Calculated properties

F-modified a-HfO₂ (O → 2 F, 10.0 per nm²), initially bare, recoil ejection of HfF from the surface, kick along the outward normal to the group HfF as a whole with ligands that it shared with its neighbours, which has 5 Hf-O, 2 Hf-F and 1 F-Hf bonds to the surface and whose Hf lies 3.97 Å below the highest atom, 1.19 nm² cell at 0 K, one trajectory after a recoil of 21.07 eV, the departing fragment being the kicked atoms with any ligands that hung on them, less any that have broken away / r2SCAN molecular dynamics (remark: may be off, as the trajectory didn't conserve energy well; a learned potential made the glass) / vertical rise of the escaping fragment at 109.79 fs 3.55 Å / vertical rise of the escaping fragment at 130.51 fs 4.05 Å / vertical rise of the escaping fragment at 154.87 fs 4.52 Å / vertical rise of the escaping fragment at 191.81 fs 5.00 Å / vertical rise of the escaping fragment at 239.66 fs 5.52 Å / vertical rise of the escaping fragment at 298.92 fs 6.01 Å
4H-SiC, nickel interstitial (Niᵢ), 4H polytype, charge +1, 1 unpaired electron, no free-carrier scattering, 1e20 defects/cm³, averaged over directions / r2SCAN + T-matrix and Boltzmann transport (remark: this method missed its lab check on dopants that give free carriers; the defect's scattering is probably a little low; leaves out scattering by the defect's spin or reorientation; rough, as its electronic state depends on the k-points) / thermal conductivity (lattice part, 200 K) 250 W/(m·K) / thermal conductivity (lattice part, 400 K) 121 W/(m·K) / thermal conductivity (lattice part, 600 K) 85.5 W/(m·K)
amorphous Al₂SiO₅ network, reaction Al-O + NH3 → Al-NH2 + H-O of one molecule with one Al-O bond, at one 1.72 Å bond picked for a low transition state and for a low product, with the attacked Al bonded to 4 O, and the leaving O to 2 Al at an angle of 169° to the bond / rev-vdW-DF2 on r2SCAN+rVV10 geometries (remark: barely checked against measurements; a learned potential made the glass; other bonds change too; probably about 0.2 eV too low, to judge by coupled cluster on molecules; the search is unsure in glasses with a metal; the attacked bond doesn't fully break) / transition state energy ETS (referenced to the free gas and pristine glass) -0.28 eV
solid Ni(S2CNEt2)2, molecular crystal, space group P21/c, 2 formula units per primitive cell / rev-vdW-DF2 (remark: this method missed its lab check on differences between like compounds) / Δ_subE_ZPE -2.4 kJ mol⁻¹
beta-Si3N4 [P63/m], interstitial O next to interstitial O, net spin 1 μB at charge -1 and 0 μB at charge -2 / DD-r2SCAN (remark: such barriers missed their lab check, and real ones can be far lower) / classical electron trapping barrier from configuration-coordinate potential energy curves, defect charge -1 before capture 1.63 eV / Marcus-theory energy barrier to electron capture, initial charge -1 0.72 eV / Eb (Marcus), hole capture, q = -2 0.36 eV
hydroxylated α-Al₂O₃(0001) surface with 15.3 bridging OH groups per nm², band of the Si-O stretch of O bonded to two Al and Si (mixed with the bend of OH bonded to two Al; skeletal bend at Si bonded to three C and O; one mode per cell) at the reacting site before the step O-SiMe3* + TiCl4 → O-TiCl3* + SiMe3Cl (earlier: SiMe3(NMe2) binds at O-H and loses NMe2 as HNMe2), 1.4 nm² cell / r2SCAN+rVV10 / bond length averaged over the stretching bonds 1.650 Å / k∥ (Cartesian, interatomic, along the bond) 22.7 eV/Å² / weight of the assigned motion in the band 34 %
gas-phase abstraction WH2Cp2 + O → WHCp2 + OH / r2SCAN-D4//ωB97X-D3(BJ) (remark: the same calculation in ωB97M-V missed its lab check on transition metals' reaction enthalpies; strong spin-orbit coupling is left out) / reaction enthalpy ΔHr (298 K) -133.9 kJ mol⁻¹
WC [P-6m2, #187], Ar trapped at a vacancy of W, Ar next to 6 C and 7 W / r²SCAN (remark: not checked against measurements; the small cell strains the interstitial, raising its energy) / Eb of interstitial Ar to the vacancy (no ZPE, Eb > 0 for attraction) 9.01 eV / ZPE-corrected binding energy of interstitial argon to the vacancy (positive for attraction) 9.03 eV
elementary step *N₂O → *NO + *N on Rh(111) in the presence of 1.9 adsorbed MeCp per nm², 1.57 nm² cell / harmonic transition-state theory on RPBE//rev-vdW-DF2 / log₁₀(k_−1/s⁻¹), reverse step, per site with θ = 1 for each reacting adsorbate, T = 300 °C -5.7 / log10(reaction probability per collision from the gas) at 300 °C, site blocking by the layer ignored -9.9
m-ZrO₂, titanium-for-zirconium substitution next to a carbon-for-oxygen substitution (Ti_Zr–C_O), charge +1, spin 1/2, on the O site with 3 Zr at a mean 2.09 Å, about C1 symmetry, nucleus: Zr with 6 O at 2.04 to 2.28 Å and 1 C at 2.39 Å, 2.39 Å from the atom with the most spin / PBEsol on HSE06 geometries (remark: this charge is never the stable one) / atomic spin population (Voronoi partitioning) 0.014 electrons
bare AlN(10-10), surface Al atom (bonded to 3 N; 2.8 Å below the adsorbate-free surface's top heavy atom) beside intact adsorbed BF3, coverage 1.08 per nm² / r2SCAN+rVV10 (remark: at best metastable, as a reacted form is lower; a bond of the surface opens) / Al–N bond length 1.82 Å
dmap* + HCOOH* → Hdmap* + HCOO* on Cu(111), Hdmap: 1-dimethylamino-2-propanol, dmap: 1-dimethylamino-2-propoxide / harmonic transition-state theory on RPBE//rev-vdW-DF2 (remark: no saddle, as the path falls straight to the products) / log₁₀(k1/s⁻¹), forward step, per site with θ = 1 for each adsorbed reactant, T = 200 °C 12.3 / log₁₀(k1/s⁻¹), forward step, per site with θ = 1 for each adsorbed reactant, T = 300 °C 12.3 / log₁₀(k1/s⁻¹), forward step, per site with θ = 1 for each adsorbed reactant, T = 400 °C 12.3 / log₁₀(k_−1/s⁻¹), reverse step, per site with θ = 1 for each reacting adsorbate, T = 300 °C 9.4
cluster of 4 cobalt atoms on a silanized, (101)-oriented α-cristobalite SiO₂ substrate with 2.4 trimethylsilyloxy and 2.4 OH groups per square nanometre, lowest form found, unreacted with the surface / HSE06+D3(BJ)//r2SCAN+rVV10 (remark: the same calculation in r2SCAN+rVV10 missed its lab check; may include a change of the surface itself; an atom lies within the surface; rests on an intact structure that is metastable against reacting with the surface; the program warned about an electronic state) / Eb/n relative to isolated adatoms (positive = attractive) 0.91 eV / cohesive energy per atom of the adsorbed cluster, including its bonding to the surface, vs. free atoms (positive = bound) 1.50 eV / E_frag (2 + 2 atoms, fragments adsorbed) 1.08 eV
F on O's site in a stack of monoclinic HfO₂(001) between Ti₃AlC(001) electrodes, 5.4 Å from the electrode's outer plane at interface 1, in the monoclinic HfO2, at a site bonded to 3 Hf, 7.5×10¹³ per cm² / LAK (remark: one site in one model; unstable Bader basins) / electron transfer to the electrode from the defect (QTAIM/Bader), number of electrons 0.15 / QTAIM atomic charge of F -0.83 e
niobium-doped 2H-MoTe₂ (P63/mmc) at a doping level of 2.6×10²⁰ atoms/cm³ (2% Mo-site substitution), bulk layered crystal, periodic array of neutral dopants, at the undoped r2SCAN+rVV10 lattice / r2SCAN on r2SCAN+rVV10 geometries (remark: the same calculation in HSE06 missed its lab check) / change in conductivity effective mass on including SOC (pristine host, rigid-band model, same hole density) -10 %
GaAlSb2 [P-4m2], N on Sb's site, an ordered alloy / r2SCAN+rVV10 / nearest-neighbor N-Al distance (charge state -2) 1.84 Å / N off-site displacement, q = -2 0.80 Å
the aqueous oxidation of the Ge-Ge bond of Ge(GeH3)(OH)2-GeH3 (a cluster model of germanium) by H2SO5, 3 further explicit waters, etchant at 1 mol/L, its parts already together, multistep oxidation / ωB97M-V/SMD//B3LYP-D4 (remark: this method missed its lab check) / ΔG(separated reactants → reactant complex) at 25 °C -1.3 kJ mol⁻¹ / Gibbs energy of the addition intermediate at 25 °C measured from the isolated reactants 22.1 kJ mol⁻¹ / free energy of the product complex with respect to the isolated reactants at 25 °C -390.0 kJ mol⁻¹
cubic La₂O₃, fluorine interstitial (Fᵢ) / r2SCAN with HSE06 band edges (remark: r2SCAN misplaces the host's 4f levels; a lower state may be missing; the guest may have taken a host atom's site; the host's gap may be too narrow; the carriers probably lie mostly on the host's atoms) / (1−/1+) defect level above the top of the valence band 1.03 eV / (1−/1+) defect level below the bottom of the conduction band 3.90 eV
amorphous ZrSiO₄ network, one triplet O2 molecule, at one cell's bottleneck, in a ring of 5 Zr, 4 Si and 9 O atoms, centred 2.01 Å from the nearest atom of the undisturbed glass, closest contact O to O 2.44 Å / transition-state theory on r2SCAN+rVV10 (remark: not checked against measurements; a learned potential made the glass; bonds of the glass change; the search can miss sites where the gas takes an electron or reacts; uncertain by an order of magnitude or more; a real film may be far more permeable) / base-10 logarithm of the gas permeability of that cell in mol/(m·s·Pa) at 25 °C in the dilute limit -32.9 / base-10 logarithm of the gas permeability of that cell in mol/(m·s·Pa) at 200 °C in the dilute limit -26.3 / base-10 logarithm of the gas permeability of that cell in mol/(m·s·Pa) at 400 °C in the dilute limit -23.0 / base-10 logarithm of the gas permeability of that cell in mol/(m·s·Pa) at 900 °C in the dilute limit -19.4
AlN (wurtzite), Sr content 4.17% and Ge content 4.17% of cation sites, stress-free, one quasi-random Al44Sr2Ge2N48 cell, uniform polarization reversal through the layered hexagonal structure / PBEsol (remark: the same calculation in r2SCAN+rVV10 missed its lab check; real films switch at far lower fields) / intrinsic coercive field from the maximum slope of the switching path, forward 30.3 MV/cm / homogeneous-switching coercive field from the path's steepest slope, backward 30.9 MV/cm
gas-phase abstraction Rh(EtCp)(chd) + F → Rh(cyclo[CH2CHCHCHCHCH])(EtCp) + HF, chd: 1,3-cyclohexadiene / r2SCAN-D4//ωB97X-D3(BJ) (remark: the same calculation in ωB97M-V missed its lab check on transition metals' reaction enthalpies) / reaction enthalpy ΔHr (298 K) -223.2 kJ mol⁻¹
single Mo atom adsorbed at a close-packed step of Al(100) / r2SCAN+rVV10 (remark: this method missed its lab check on metal adatoms; a lower site may have been missed; the adatom is metastable, as it's lower once it enters or rearranges the surface; functionals disagree on its spin) / ΔE_ads at the bottom of the step, from the free atom (negative for exothermic adsorption) -3.886 eV
amorphous ternary oxide containing gallium and zinc in a mole ratio of 5 to 1, O atom (bonded to 2 Ga; to 3 Ga without the defect; 2.68 Å from the defect) at an O vacancy holding one H (charge +1; as H on metal; the missing O was bonded to 3 Ga; nearest metals Ga at 1.8 Å, Ga at 2.3 Å, Ga at 3.1 Å, Zn at 3.1 Å and Ga at 3.5 Å) / HSE06 on r2SCAN geometries (remark: such values missed their lab check; a learned potential made the glass) / electric quadrupole coupling constant C_Q of the O-17 nucleus 6.09 MHz
a C vacancy with added 2 H near the interface of nitrided SiO2 on the polar faces of 4H-SiC, 3.8 Å into the 4H-SiC from interface 1, the Si face, (0001), of 4H-SiC against nitrided SiO2 / HSE06 (remark: one site in one model; not checked against measurements) / total detachment energy of 2 H to free atoms at unchanged charge state +2 4.79 eV / total detachment energy of 2 H to free atoms at unchanged charge state +1 4.76 eV / total detachment energy of 2 H to free atoms at unchanged charge state 0 4.76 eV / total detachment energy of 2 H to free atoms at unchanged charge state -1 4.44 eV / total detachment energy of 2 H to free atoms at unchanged charge state -2 4.00 eV / binding energy (positive if bound) relative to 2 free H atoms (Fermi level at the VBM of 4H-SiC) 4.79 eV
InAlP₂ [P-4m2, #115], bromine-for-phosphorus substitution (Br_P) / DD-RSH-CAM / nearest-neighbor Br-Al distance (charge state +2) 2.69 Å / Br off-site displacement, q = +2 0.02 Å / nearest-neighbor Br-Al distance (charge state 0) 2.46 Å / Br off-site displacement, q = 0 0.94 Å
H-terminated Si(110) (one H per surface Si atom), etch step (*Si)(*SiH)2SiH + NF2(g) → (*Si)(*SiH)2Si• + NHF2(g) (NF2• taking H), 1.25 nm² cell / RPBE//r2SCAN+rVV10 (remark: r2SCAN+rVV10 missed its lab check on barriers; semilocal DFT tends to lower or remove radicals' barriers) / E(TS) − E(adsorbed reactants) 0.40 eV / ΔE‡ measured from the separated reactants 0.48 eV / backward barrier from the surface-bound products 0.30 eV / overall Ea (max. rise from any state to a later one, incl. desorption) 0.48 eV
fluorinated MgO(111), with 13.1 F per nm², reaction MgCl* + F* + SiCl4(g) → MgCl2* + SiFCl3(g) at a top Mg atom (originally bonded to 3 O and 3 F), 1.22 nm² cell / HSE06-D3(BJ)//r2SCAN+rVV10 (remark: not checked against measurements; a state may be metastable) / ligand-uptake reaction energy 0.21 eV
reaction 3/2 ScCp2Cl(g) + 11/2 SiH2I2(g) → ScSi(s) + 1/2 ScCl3(g) + 2 SiHI3(g) + 5/2 SiI2(g) + 15/2 C2H2(g) + 9/2 H2(g) / CCSD(T) with measured sublimation enthalpies and rev-vdW-DF2's formation energy of the solid / ΔHr at 298 K 20.10 eV
amorphous La₂Hf₂O₇ network, reaction La-O + HF → La-F + H-O of one molecule with one La-O bond, at one 2.55 Å bond picked as typical, with the attacked La bonded to 8 O, and the leaving O to 1 Hf and 3 La at angles of 90°, 102° and 103° to the bond, in the product / r2SCAN+rVV10 (remark: a learned potential made the glass; other bonds change too; the molecule falls apart with no barrier; the attacked bond doesn't fully break) / partial charge of the attacked lanthanum from Bader analysis 2.15 e / Bader charge of the leaving oxygen -1.38 e / Bader effective charge of the F atom originating from the molecule -0.80 e / net atomic charge of the transferred H from Bader analysis 0.66 e
amorphous In-Ga-Zn oxide (In:Ga:Zn = 1:2:1), Zn atom (with a share of the trapped electrons; neighbours O at 1.97, 2.05 and 2.08 Å; nearest metal Ga at 2.48 Å; 2.02 Å from the defect) at an O vacancy (charge 0; the missing O was bonded to 2 Ga and 2 Zn; nearest metals Ga at 1.3 Å, Zn at 1.8 Å, Zn at 2.0 Å, Ga at 2.4 Å and Ga at 3.2 Å) / r2SCAN ΔSCF (remark: not checked against measurements; a learned potential made the glass; includes a lasting rearrangement of the glass) / Zn 2p BE shift vs. mean Zn BE of the defect-free film 0.36 eV
(001)-oriented polar orthorhombic ZrO₂ (space group Pca2_1) between short-circuited titanium-terminated TiN(111) electrodes, 10 cation planes thick, rock-salt TiN strained to fit the film, abrupt single-domain model, polarization counted from cubic fluorite, at the interface that the polarization points toward / r2SCAN+rVV10 (remark: not checked against measurements; the film reconstructed here) / surface density of contacts between the film's O and the electrode's Ti 22.5 per nm² / length of the shortest contact between oxygen in the film and titanium in the electrode 2.01 Å / interatomic distance averaged over O(film)···Ti(electrode) contacts 2.15 Å / surface density of contacts between the film's Zr and the electrode's Ti 22.5 per nm² / length of the shortest contact between zirconium in the film and titanium in the electrode 2.74 Å / interatomic distance averaged over Zr(film)···Ti(electrode) contacts 3.19 Å
SiHCl₃ on the Si-terminated ZrSi₂(021) surface (axes c < a < b) / rev-vdW-DF2 / smallest bond length between H of the adsorbate and Zr of the surface 2.27 Å / d_Cl–Si of the adsorbed species 2.04 Å / d_Si–H of the adsorbed species 1.49 Å